DFT results

Within MS2, Lu2PtAl3 [R-3m] is found to have a density of states within about 0.2 eV of the Fermi energy of 0.552 states/eV per atom.

Within PBEsol, MgSn2Te3 [P-3m1] is found to have a density of states within about 0.2 eV of the Fermi energy of 0.024 states/eV per atom, a Hill-averaged shear modulus G_H of 25.50 GPa, an E_Hill of 65.06 GPa, an elastic modulus C11 of 81.42 GPa, an elastic modulus C12 of 27.22 GPa and an elastic modulus C13 of 37.35 GPa.

Within PBEsol+SOC, PtPd2Au [P4/mmm] is found to have a density of states within about 0.2 eV of the Fermi energy of 1.179 states/eV per atom and an avg. Fermi velocity v_F of 3.179 10⁵ m/s.

Within HSE06, V2CuS4 [Imm2] (at 20 gigapascals) is found to have a density of states within about 0.2 eV of the Fermi energy of 0.430 states/eV per atom.

Au4Si [I-42m] (-3% uniaxial strain along [110]) was studied in HSE06, where its density of states within about 0.2 eV of the Fermi energy equals 0.094 states/eV per atom, its energy relative to the unstrained structure equals 2.293 meV/atom and its uniaxial normal stress (compression negative) equals -1.426 GPa.

Within HSEsol, Zr4NiSn [I422] is found to have a density of states within about 0.2 eV of the Fermi energy of 0.899 states/eV per atom.

Ba2CuO2F2 [I4/mmm] (shear strain of +1.8% between the [110] and [001] directions) was studied in r2SCAN, where its density of states within about 0.2 eV of the Fermi energy equals 0.105 states/eV per atom, its energy relative to the unstrained structure equals 0.419 meV/atom and its shearing stress equals 0.467 GPa.

molybdenum trisulfide [Imma] (+2% biaxial strain parallel to (001), zero out-of-plane strain) was studied in PBEsol, where its density of states within about 0.2 eV of the Fermi energy equals 0.663 states/eV per atom, its energy relative to the unstrained structure equals 11.76 meV/atom and its average in-plane stress (tensile positive) equals 4.915 GPa.

Within PBEsol, Nb2WSi6 [C222] (lattice fixed to that of V2WSi6) is found to have a density of states within about 0.2 eV of the Fermi energy of 0.325 states/eV per atom.

NbIrIn [P-62m] was studied in PBEsol, where its density of states within about 0.2 eV of the Fermi energy equals 0.421 states/eV per atom, its Hill-averaged shear modulus G_H equals 91.75 GPa, its E_Hill equals 240.1 GPa, its elastic modulus C11 equals 354.7 GPa, its elastic modulus C12 equals 182.0 GPa and its elastic modulus C13 equals 124.2 GPa.

Within HSE12s, AgTaWMo [Pm] is found to have a density of states within about 0.2 eV of the Fermi energy of 0.684 states/eV per atom and an avg. Fermi velocity v_F of 3.830 10⁵ m/s.

Within HSE06, Mg2Au3Sb [P-3m1] is found to have a density of states within about 0.2 eV of the Fermi energy of 0.234 states/eV per atom.

Within r2SCAN, Cu2In [R3m] (lattice fixed to that of Ag2In) is found to have a density of states within about 0.2 eV of the Fermi energy of 0.363 states/eV per atom, a free-carrier plasma energy averaged over all directions of 7.801 eV, an ab-plane unscreened plasma frequency of 7.941 eV, a free-carrier plasma energy in the c direction of 7.512 eV, a bulk resistivity × MFP, directional mean of 9.467 10⁻¹⁶ Ω m² and a resistivity–mean free path product in the basal plane of 9.095 10⁻¹⁶ Ω m².

Zr3IrNi2Zn3 [P-62m] was studied in r2SCAN, where its density of states within about 0.2 eV of the Fermi energy equals 0.657 states/eV per atom.

Within PBEsol, SrCa2Ga4 [Immm] ((001) plane strained biaxially by +3.6%) is found to have a density of states within about 0.2 eV of the Fermi energy of 0.592 states/eV per atom, an energy relative to the unstrained structure of 15.16 meV/atom and an average in-plane stress (tensile positive) of 2.466 GPa.

Within PBEsol, MgAg2SbS4 [I-42m] is found to have a density of states within about 0.2 eV of the Fermi energy of 0.375 states/eV per atom, a Hill-averaged shear modulus G_H of 8.65 GPa, an E_Hill of 24.71 GPa, an elastic modulus C11 of 68.06 GPa, an elastic modulus C12 of 54.95 GPa and an elastic modulus C13 of 53.22 GPa.

Within HISS, Mg3Ca [Fm-3m] is found to have a density of states within about 0.2 eV of the Fermi energy of 0.444 states/eV per atom and an avg. Fermi velocity v_F of 8.494 10⁵ m/s.

Within N12, MgRh2Al [Fm-3m] is found to have a density of states within about 0.2 eV of the Fermi energy of 0.289 states/eV per atom and an avg. Fermi velocity v_F of 8.016 10⁵ m/s.

Within r2SCAN, TaTiWMo [P4mm] is found to have a density of states within about 0.2 eV of the Fermi energy of 1.212 states/eV per atom, an avg. Fermi velocity v_F of 4.704 10⁵ m/s, a free-carrier plasma energy averaged over all directions of 7.565 eV, an ab-plane unscreened plasma frequency of 7.575 eV, a free-carrier plasma energy in the c direction of 7.543 eV and a bulk resistivity × MFP, directional mean of 5.073 10⁻¹⁶ Ω m².

TaPt [Cmcm] ((010) plane strained biaxially by -1.5%) was studied in r2SCAN+SOC, where its density of states within about 0.2 eV of the Fermi energy equals 0.784 states/eV per atom, its avg. Fermi velocity v_F equals 3.481 10⁵ m/s, its energy relative to the unstrained structure equals 10.26 meV/atom and its average in-plane stress (tensile positive) equals -6.452 GPa.

Within r2SCAN, TaRuRhCu [Pmmm] is found to have a density of states within about 0.2 eV of the Fermi energy of 0.886 states/eV per atom, an avg. Fermi velocity v_F of 2.814 10⁵ m/s, a free-carrier plasma energy averaged over all directions of 4.418 eV and a bulk resistivity × MFP, directional mean of 9.530 10⁻¹⁶ Ω m².

Within MS2, BaAgAl2 [R-3m] is found to have a density of states within about 0.2 eV of the Fermi energy of 0.779 states/eV per atom and an avg. Fermi velocity v_F of 4.249 10⁵ m/s.

Sc5Au [C2/m] was studied in HSE06, where its density of states within about 0.2 eV of the Fermi energy equals 0.979 states/eV per atom.

Within PBEsol, InGaNBi [P3m1] is found to have a density of states within about 0.2 eV of the Fermi energy of 0.269 states/eV per atom.